DFT results

KLaTe4 (No. 125) was studied in r2SCAN, where its hole effective mass (harmonic mean over directions) equals 0.471 m₀, its Hill shear modulus equals 15.71 GPa, its Hill-averaged Young's modulus equals 39.12 GPa, its elastic constant C11 equals 54.55 GPa and its elastic constant C12 equals 30.81 GPa.